Simulation summary

LiRhAl2 (311) in Fm-3m, No. 225 was studied in r2SCAN, where its work function equals 3.85 eV.

The (221) surface of CsCl-type LaAg in Pm-3m was studied in r2SCAN, where its work function equals 2.76 eV.

Within r2SCAN, the (20-1) surface of ScZrCoSi2 in C2/m is found to have a work function of 3.23 eV.

Within r2SCAN, Y6Sb5Se (10-1) in C2/m, No. 12 is found to have a work function of 3.61 eV.

Within r2SCAN, the (0001) surface of Pt2ZnIn2 in P-3m1 is found to have a work function of 4.25 eV.

The (10-1) surface of Sc4GaTe3 in P2/c was studied in r2SCAN, where its work function equals 3.66 eV.

Mg2Ir5B2As (110) in P4/mbm, No. 127 was studied in r2SCAN, where its work function equals 4.65 eV.

Within r2SCAN+rVV10, germanium ditelluride (01-12) in P-3m1, No. 164 is found to have a work function of 5.16 eV.

Within r2SCAN, CsCl-type YCd (211) is found to have a work function of 3.37 eV.

In the lab, WSi2 (I4/mmm) shows a work function of 4.7 eV (approximate mid-value of reported values). tetragonal tungsten disilicide (110) in I4/mmm, No. 139 was studied in r2SCAN+rVV10, where its work function equals 4.29 eV.

Within r2SCAN, PdZnIn (100) in Pnma, No. 62 is found to have a work function of 4.03 eV.

ScFe6Sn6 (10-11) in P6/mmm, No. 191 was studied in r2SCAN, where its work function equals 4.41 eV.

Within r2SCAN, Nb3Mo (211) in P4/mmm, No. 123 is found to have a work function of 3.80 eV.

Within r2SCAN, the (111) surface of MnFeB in Fmmm is found to have a work function of 4.01 eV.

Within r2SCAN, TmFe3Si2 (10-11) in P6/mmm, No. 191 is found to have a work function of 4.31 eV.

The (11-2) surface of Hf5ZrN4 in C2/m was studied in r2SCAN+rVV10, where its work function equals 3.28 eV.